DFT results

Compound & Space group & System & Theory & Remark & Result \\
\hline
cation-codoped polar orthorhombic ZrO$_2$ containing Al (6.25% of cation sites) and Ta (6.25% of cation sites) & - & Zr$_{28}$Al$_2$Ta$_2$O$_{64}$ SQS (one configuration), (001) film strained biaxially by 0%, collective polarization reversal, anions crossing the cation planes, Pbcm-mediated & PBEsol & the same calculation in r2SCAN+rVV10 missed its lab check; real films switch at far lower fields & intrinsic coercive field for forward switching, from the steepest slope of the energy path 14.4 MV/cm; intrinsic coercive field for backward switching, from the steepest slope of the energy path 14.9 MV/cm \\
cubic FeCo & Pm$\bar{3}$m, No. 221 & fully relaxed (110)[001] shear deformation & r2SCAN & the same calculation in PBEsol missed its lab check; in PBEsol an instability sets in before the peak & ideal shear strength τ$_{max}$ (first peak of true stress vs. strain) 21.5 GPa \\
beta-Ga$_2$O$_3$ & C2/m, No. 12 & Ga–Mg complex (Ga$_{i}$–Mg$_{Ga}$), charge +1, spin 1/2, on the Ga site with 6 O at a mean 2.00 Å, about C1 symmetry, nucleus: Mg with 6 O at 2.01 to 2.17 Å, part of the defect, 3.22 Å from the atom with the most spin & PBEsol on HSE06 geometries & this charge is never the stable one & Voronoi spin population of the atom 0.001 electrons \\
clean Co(0001) & - & surface Co atom (bonded to H and 9 Co, and to Ge of the adsorbate; 0.1 Å above the adsorbate-free surface's top heavy atom; one of 2 alike) beside the adsorbed product of the step GeH4 → GeH3* + H*, adsorption density 1.19 nm⁻² & RPBE ΔSCF on r2SCAN+rVV10 geometries & its lab check passed, but had no case like this; the product may have lower forms; about the mean of a spin-split line & ΔBE(Co 2p3/2) vs. the substrate peak -0.01 eV \\
ZB GaAs & - & H–Ga complex (H$_{i}$–Ga$_{As}$), net spin moment: 0 μB for charge +1, 1 μB for charge 0 & r2SCAN & the spin is unsure; such values missed their lab check & Franck–Condon relaxation energy in charge state +1 after a vertical transition from charge state 0 0.06 eV; Huang–Rhys factor on the q = +1 potential energy surface, starting from the q = 0 structure 3.8; 1D effective phonon energy ħΩ, charge +1, +1/0 CCD 12 meV; Franck–Condon relaxation energy in charge state 0 after a vertical transition from charge state +1 0.10 eV; Huang–Rhys factor on the q = 0 potential energy surface, starting from the q = +1 structure 5.0; 1D effective phonon energy ħΩ, charge 0, +1/0 CCD 18 meV \\
ferroelectric orthorhombic HfO$_2$ & - & substitutional Fe impurity at the Hf site (Fe$_{Hf}$) & r2SCAN & this charge state isn't settled & r$_{min}$(Fe–O), charge state q = +1 1.77 angstrom; off-center displacement of Fe (charge state +1) 0.32 angstrom; r$_{min}$(Fe–O), charge state q = -2 2.05 angstrom; off-center displacement of Fe (charge state -2) 0.16 angstrom; r$_{min}$(Fe–O), charge state q = -3 2.01 angstrom; off-center displacement of Fe (charge state -3) 0.73 angstrom \\
Si-I & - & Cl–Se complex (Cl$_{i}$–Se$_{Si}$), net spin moment: 0 μB for charge +1, 1 μB for charge 0 & DD-r2SCAN & it has rearranged away from the named sites; such values missed their lab check & vertical emission energy for radiative capture of an electron by the defect in charge state +1 0.11 eV; vertical photoionisation energy for electron release from charge state 0 0.15 eV; vertical optical emission energy, defect to valence band, charge 0 before capture 1.00 eV; vertical optical ionization energy, hole to the valence band, initial charge state +1 1.04 eV \\
bare wurtzite ZnO(10$\bar{1}$0) surface & - & surface O atom (bonded to H and 3 Zn; level with the adsorbate-free surface's top heavy atom) beside reacted HBr (split into Br (on Zn) and H (on O)), adsorption density 0.75 nm⁻² & r2SCAN+rVV10 & other products may be lower & d_O-H 0.97 angstrom; smallest bond length d(O–Zn) 2.01 angstrom; distance from O to its farthest bonded Zn neighbor 2.08 angstrom \\
intermediate formed during Sc–O scission of the Sc$_2$O$_3$ model cluster ScCl$_2$(H$_2$O)-OSc(OH)$_2$(H$_2$O) by aqueous HCl & - & 3 further explicit waters, etchant at 1 mol/L, its parts already together, a path on which the metal first binds the new group; at this point: with the bond whole and a new group other than water on the metal & ωB97M-V/SMD//B3LYP-D4 & - & WBI of the Sc–O bond to the leaving group 0.46; central Sc atomic charge (IAO) 1.05 e; IAO atomic charge on the departing O atom -0.82 e \\
Si$_{0.5}$Ge$_{0.5}$(100) decorated with OH on each dimer's Si atom and H on its Ge atom, zigzag along the row & - & band of the antisymmetric C-H stretch of CH3 bonded to N (the lower in wavenumber of 2 such; 8 modes per cell) at the reacting site after the step O-H* + Hf(NMe2)4 → O-Hf(NMe2)3* + HNMe2, cell area 1.2 nm² & PBEsol & not checked against measurements; one random arrangement of the alloy; the product may have lower forms; rough, from few k-points & I$_{IR}$ per cell (in-plane, x + y) 270 km/mol \\
low quartz (SiO$_2$) & - & Zr–C complex (Zr$_{Si}$–C$_{O}$), charge +1, spin 1/2, about C1 symmetry, nucleus: O with 2 Si at 1.60 to 1.61 Å, 3.12 Å from the atom with the most spin & r2SCAN on HSE06 geometries & a lower, rearranged state exists; in a test radical the isotropic part was over 25% off the all-electron value & ¹⁷O A$_{iso}$ -5.40 MHz; uniaxial hyperfine constant b of the oxygen-17 nucleus (A∥ = a + 2b) -1.24 MHz \\
amorphous In-Zn-O with In:Zn = 1:1 & - & O atom (bonded to 4 In; 3.93 Å from the defect) at an O vacancy with one H 4.6 Å away (charge -1; as H on metal; the missing O was bonded to 3 In and 1 Zn; the metals nearest to the vacant site are In at 1.7 Å, In at 2.3 Å, In at 2.5 Å, In at 2.5 Å and Zn at 3.5 Å) & LAK on r2SCAN geometries & such values missed their lab check; a learned potential made the glass; it may ionize in a larger cell; metals trap two of the electrons, and in HSE06 such forms are almost never as stable as charge +1 & ¹⁷O quadrupole coupling constant (C_Q) -1.28 MHz \\
Cl-covered AlN(10$\bar{1}$0) at a coverage of 13.0 Cl atoms/nm², starting from the clean surface & - & reaction 1/2 Cl2(g) → Cl(surface), 0.93 nm² surface cell & HSE06//r2SCAN+rVV10 & not checked against measurements; a rebuilt layer, which a real surface needn't reach & mean differential reaction energy over the range from zero to this coverage -1.17 eV; mean ΔE$_{rxn}$ from 8.6 nm⁻² up to this coverage -0.10 eV \\
amorphous In-Ga oxide (In:Ga = 2:1) & - & In atom (bonded to 6 O at 2.08 to 2.41 Å), defect-free, quenched sample 7 & r2SCAN with semicore states & such values missed their lab check, which had only other elements; a learned potential made the glass & ¹¹⁵In C_Q -244 MHz \\
InGaZnO$_4$ in a low-density amorphous state at 5.53 g/cm³ & - & In atom (neighbours O at 2.08, 2.13, 2.13, 2.22 and 2.39 Å; nearest metal Zn at 3.13 Å; 2.81 Å from the defect) at an O vacancy with one H 3.2 Å away (charge 0; as H on metal; the missing O was bonded to 3 In and 1 Ga; the metals nearest to the vacant site are In at 1.9 Å, Zn at 2.1 Å, In at 2.3 Å, Ga at 3.0 Å and Ga at 3.5 Å) & HSE06 on r2SCAN geometries & not checked against measurements; a learned potential made the glass; this method's Ga and In couplings were 30 to 70% too small in two measured radicals; the isotropic part lacks core polarization; this form is never the stable one in HSE06 & ¹¹⁵In isotropic hyperfine coupling constant 299 MHz; A$_{min}$(¹¹⁵In) (hyperfine principal value of smallest magnitude) 292 MHz; ¹¹⁵In A-tensor principal value (middle by absolute value) 293 MHz; A$_{max}$(¹¹⁵In) (hyperfine principal value of largest magnitude) 313 MHz \\
perovskite-phase BaTiO$_3$ with Pb occupying 6 of the Ba sites in 8 formula units & - & single quasirandom supercell, fully relaxed at zero pressure, P4mm phase, pseudocubic lattice parameters a ≤ b ≤ c & PBEsol & not checked against measurements; the cell is polar, so this may be a frozen ferroelectric's response; includes local shifts around the defects & ionic polarisation (point-charge model, formal valences) 49.5 μC/cm2 \\
non-crystalline In–Ga–Zn oxide with [In]:[Ga]:[Zn] = 1:4:1 & - & In atom (bonded to 4 O at 2.05 to 2.11 Å), no defects, quench #8 & r2SCAN with semicore states & such values missed their lab check, which had only other elements; a learned potential made the glass & ¹¹⁵In C_Q 258 MHz \\
tetragonal HfSiO$_4$ & I4$_1$/amd, No. 141 & Ti–P complex (Ti$_{Hf}$–P$_{Si}$), charge -2, spin 1/2, about C1 symmetry, nucleus: O with 1 Si at 1.62 Å, 1 Ti at 2.11 Å and 1 Hf at 2.21 Å, 2.11 Å from the atom with the most spin & DD-PBE0 on HSE06 geometries & the sign means little, as η is near 1 & electric quadrupole interaction constant eQV_zz/h of O-17 2.78 MHz \\
amorphous In-Ga-O with In:Ga = 1:5 & - & O atom (bonded to 3 Ga; 3.16 Å from the defect) (the higher in shift of 2 such) at interstitial H (charge -1; as a hydroxyl; nearest metals Ga at 2.3 Å, Ga at 2.8 Å, Ga at 2.8 Å, Ga at 2.8 Å and Ga at 3.2 Å) & r2SCAN & not checked against measurements; a learned potential made the glass; the structure isn't a minimum in HSE06; metals trap two of the electrons, and in HSE06 such forms are almost never as stable as charge +1; without the cell's charged background, about 0.2 eV higher per unit of positive charge; with the core hole its sign may differ & O 1s XPS binding energy shift (initial-state approximation) referenced to the mean of all O sites in the defect-free film 0.06 eV; O 1s BE shift (initial state only, same atom, defective minus pristine) -0.14 eV \\
corundum (Al$_2$O$_3$) & - & substitutional Tc impurity at the Al site (Tc$_{Al}$), charge-state-specific ground-state geometry & r2SCAN & the supercell may bias an open shell's anisotropy; not checked against measurements & lowest of the three principal elastic dipole components, charge -1, Fermi level pinned to the VBM (positive = lattice dilation) 9.8 eV; middle eigenvalue of the elastic dipole tensor, charge state -1, E$_F$ at the valence band maximum (positive for lattice expansion) 18.3 eV; P$_1$ in the -1 charge state for E$_F$ = E$_v$ (elastic dipole principal values ordered P$_1$ ≥ P$_2$ ≥ P$_3$, positive for dilatation of the crystal) 18.3 eV \\
hexagonal GaN & - & Li–Fe complex (Li$_{Ga}$–Fe$_{Ga}$), charge 0, spin 5/2, about C1 symmetry, nucleus: Li with 4 N at 1.93 to 2.30 Å, part of the defect, 3.17 Å from the atom with the most spin & r2SCAN on HSE06 geometries & the ground state is unsure; may be spin-contaminated & ⁷Li isotropic hyperfine coupling constant -0.98 MHz; lithium-7 axial hyperfine parameter (A∥ − a$_{iso}$)/2 -0.63 MHz; Voronoi spin population of the atom 0.018 electrons \\
N at the Cu(111)/Ta-terminated rock-salt TaN(111) coincidence interface & - & most energetically favourable site, 1 impurity atom per 0.72 nm², cell matching 13:9, misorientation 13.9°, strain on TaN -2.3%/-2.3% & r2SCAN & an idealized interface, with no sites tried inside the TaN; the partner has distorted & shortest N–Cu interatomic distance involving the solute 1.96 angstrom; shortest N–Ta interatomic distance involving the solute 2.05 angstrom; shortest N-N distance from the solute 2.56 angstrom; Q$_{Bader}$(N solute) -1.52 e; V$_{Voronoi}$ of the N solute 9.0 Å³ \\
non-crystalline In–Ga–Zn oxide with [In]:[Ga]:[Zn] = 2:1:3 & - & Ga atom (bonded to 4 O; 3.85 Å from the defect) at an O vacancy (charge 0; the missing O was bonded to 2 In and 1 Zn; nearest metals In at 2.0 Å, Zn at 2.3 Å, In at 2.6 Å, Zn at 2.6 Å and In at 3.0 Å) & r2SCAN & not checked against measurements; a learned potential made the glass; it may ionize in a larger cell; with the core hole its sign may differ & Ga 1s XPS binding energy shift (initial-state approximation) referenced to the mean of all Ga sites in the defect-free film -0.06 eV; Ga 1s BE shift (initial state only, same atom, defective minus pristine) -0.10 eV \\
clean Pd(111) & - & Xe atom (bonded to Pd of the surface) of reacted XeF2 (split into Xe (on Pd) and 2 × F (on Pd)), adsorption density 0.95 nm⁻² & RPBE ΔSCF on r2SCAN+rVV10 geometries & not checked against measurements; other products may be lower & XPS chemical shift of Xe 3d5/2 vs. Xe bonded to 2 F in XeF$_2$(g) (adsorbate-free surface work function added) -4.72 eV \\